Task: estimate the optB88-vdW//r²SCAN+rVV10 result for tricarbonyl(trimethylenemethane)ruthenium adsorbed on a full inhibitor layer of butanal (bound by butanal → C4H7O* + ½ H2; 5.9 per nm²), less one molecule per cell, on clean Mo(110) (simulation cell cross-section 1.54 nm²) (remark: not checked against measurements).
Answer: adsorption energy of the intact molecule, negative when bound -0.48 eV

Q: What does r²SCAN+rVV10 give for layered hexagonal (held flat) GaN with compensating vacancies on 4.17% of the cation sites and compensating vacancies on 4.17% of the N sites (relaxed lattice, Ga46N46 simulation cell) (remark: not checked against measurements)?
A: The total energy relative to the wurtzite structure is 369.4 meV per formula unit.

Task: estimate the r²SCAN+rVV10 result for a surface Si atom (bonded to 4 Ni and Si, and to Cl of the adsorbate; level with the adsorbate-free surface's top heavy atom) beside intact adsorbed AlCl3 on clean (010)-oriented NiSi surface (Pnma convention, b shorter than a and c) (surface coverage 0.89 nm⁻²) (remark: the thin slab distorts; the surface is metastable, as it has a lower form).
Answer: d_min(Si–Ni) 2.27 Å, length of the longest silicon–nickel bond 2.41 Å, length of the Si–Si bond 2.44 Å and r(Si_surf–Cl_ads) 2.29 Å

Task: estimate the CCSD(T)//ωB97X-D3(BJ) result for the gas-phase oxidative addition of SiH2Cl2 to Ru(CO)3 to form RuH(SiHCl2)(CO)3 (remark: the same calculation in ωB97M-V missed its lab check on transition metals' reaction enthalpies).
Answer: ΔrH(298 K) -185.6 kJ/mol

Task: estimate the optB88-vdW//r²SCAN+rVV10 result for MoCl5 adsorbed on a full inhibitor layer of methanesulfonic acid (bound by MeSO3H + OH* → CH3SO3* + H2O; 3.6 per nm²) on a-Al2O3 with a surface OH coverage of 7.2 per nm² (simulation cell cross-section 1.11 nm²) (remark: not checked against measurements; one patch of a glass that a learned potential made; the slab has a lower form).
Answer: adsorption energy of the intact molecule, negative when bound -1.15 eV

Q: What does optB88-vdW//rev-vdW-DF2 give for CH3C(C)CHC(C)CH3 on Ru(0001) with 3.9 preadsorbed N atoms per nm² (cell cross-section 1.02 nm^2) (remark: the same calculation in rev-vdW-DF2 missed its lab check on clean surfaces; the layer rearranges into a higher form than its reference, and a lower one may exist; the search may have missed a lower arrangement of the layer)?
A: The ΔEf [CH4(g)/H2(g) reference] is 5.77 eV and the change in adsorbate binding energy from the clean surface (positive = weakened, negative = strengthened) is 0.98 eV.

Task: estimate the r²SCAN+rVV10 result for the etch step (*N)2(*NH)SiF + HCl(g) → (*N)2SiClF···*NH2 (HCl adding across the Si-N back bond (to *NH)) on β-Si3N4(0001) with F and NH coverages of 6.0 and 6.0 nm⁻² (supercell cross-section 1.50 nm²) (remark: this method missed its lab check on barriers).
Answer: barrier height ΔE‡ above the adsorbed pre-reaction complex 1.27 eV, TS energy relative to isolated reactants 1.00 eV, reverse activation barrier 0.25 eV and overall barrier height (largest energy of any state relative to any preceding state) 1.27 eV

Task: estimate the r²SCAN+rVV10 result for tetragonal (P42/nmc) Hf0.5Zr0.5O2 with Mg on 3.12% of the cation sites and compensating vacancies on 1.56% of the O sites (clamped to the polar phase's (001) plane at -3% biaxial strain, in its own lowest orientation, one quasi-random Zr16Hf15MgO63 cell) (remark: not checked against measurements).
Answer: calculated E_gap (counting any defect levels) 4.51 eV